Computed values

One Kr atom in amorphous TiSi2O6 network was studied in transition-state theory on rev-vdW-DF2 on r2SCAN+rVV10 geometries (remark: not checked against measurements; a learned potential made the glass; uncertain by an order of magnitude or more; a real film may be far more permeable), where its log10 permeability in mol/(m s Pa) at 25 °C (dilute-gas limit, median of 5 cells) equals -48.8, its log10 permeability in mol/(m s Pa) at 200 °C (dilute-gas limit, median of 5 cells) equals -36.1, its log10 permeability in mol/(m s Pa) at 400 °C (dilute-gas limit, median of 5 cells) equals -29.7 and its log10 permeability in mol/(m s Pa) at 900 °C (dilute-gas limit, median of 5 cells) equals -23.2.
Within transition-state theory on r2SCAN+rVV10, one NH3 molecule in amorphous Si52N56H16 (a model of Si-rich SiN:H at 13 at.% H concentration) (at one cell's bottleneck, in a ring of 8 Si and 7 N atoms, centred 1.47 Å from the nearest atom of the undisturbed glass, closest contact H to H 1.57 Å) (remark: not checked against measurements; the glass is a bond-switching model; for the intact gas, which may also react with the glass; one of the path's saddles is unconfirmed, so the barrier may be too low; a lower path may be missing; uncertain by an order of magnitude or more; a real film may be far more permeable) is found to have a log10 permeability coefficient (mol m⁻¹ s⁻¹ Pa⁻¹) for that cell at 200 °C, dilute gas of -51.3 and a log10 permeability coefficient (mol m⁻¹ s⁻¹ Pa⁻¹) for that cell at 400 °C, dilute gas of -40.8.